Computed values

Rb2CuBi intermetallic (Cmcm, no. 63)
functional: TASK
m_e*: 0.27 m0

Ni2AuGa intermetallic (Cmmm, no. 65)
functional: PBEsol+DMFT
largest long-lived d-shell local moment in the paramagnetic state: 0.088 μ_B
largest instantaneous d-shell magnetic moment: 0.989 μ_B
quasiparticle mass renormalisation: 1.478

CaClI (C2/m), at 1 GPa
functional: r2SCAN+D3(BJ)
mean atomic volume: 32.5 Å³/atom

CdY2Ag intermetallic (P4/mmm, no. 123), -2.4% biaxial strain in the (001) plane
functional: r²SCAN
unit-cell parameter a: 3.576 angstrom
lattice parameter c: 7.715 angstrom
crystal density: 6.700 g/cm3
average nearest-neighbour interatomic distance: 3.154 angstrom
shortest bond length from Ag to its first coordination sphere: 3.126 angstrom
first-shell Ag bond distance (max.): 3.126 angstrom

antiperovskite Mn4N
functional: rev-vdW-DF2
net magnetic moment μ: 2.29 μ_B/atom
measured: saturation moment per atom 0.24 μB

CdMg2SeTe2 (C222, no. 21)
functional: DD-r2SCANH
computed band gap: 2.05 eV

LiCdPTe4 (I-4, no. 82), -0.8% uniaxial strain along [110]
functional: r²SCAN
lowest zone-centre optic mode frequency (negative when imaginary): 27.39 cm⁻¹

vacancy-ordered double perovskite Rb2SnBr6 (Fm-3m, no. 225), +0.75% biaxial strain in the (001) plane
functional: r²SCAN
E_strained − E_unstrained: 0.176 meV per atom
mean in-plane stress σ_∥ (positive = tensile): 0.134 GPa

TiNb2Au9 intermetallic (P-3m1, no. 164)
functional: r2SCAN+D3(BJ)-ATM
DOS within ~0.4 eV of E_F: 0.857 states/eV per atom
electron spin polarization in an energy window around E_F: 25.16 %
maximum site-projected spin moment: 1.803 μ_B

rubidium indium sulfide RbInS2 (I-4m2, no. 119)
functional: LMBJ
computed min. direct gap: 2.988 eV

TaFeAuAl intermetallic (F-43m, no. 216)
functional: mBEEF
remark: not the ground state
net magnetic moment μ: 0.42 μ_B/atom

HfZrLi2 intermetallic (P4mm, no. 99), on the lattice of HfZrAg2
functional: r2SCAN+SOC
DOS within ~0.2 eV of E_F: 0.682 states/eV per atom
average electron speed at the Fermi level: 3.758 10⁵ m/s

Bi2Si2O7 (C2/m, no. 12), at 12 GPa
functional: r²SCAN
remark: without LO-TO splitting
highest optical phonon frequency at Γ: 1014 cm⁻¹

InVO2 (R-3m), +4.5% shear strain between [0001] and [1-100]
functional: PBEsol
lowest zone-centre optic mode frequency (negative when imaginary): 50.34 cm⁻¹

GeSiO4 (I-4)
functional: LDA
computed min. direct gap: 4.789 eV

scandium indium tungsten nitride ScInW2N6 (Pm, no. 6)
functional: SevenNet-0 (machine-learned potential)
lowest zone-centre optic mode frequency (negative when imaginary): 45.08 cm⁻¹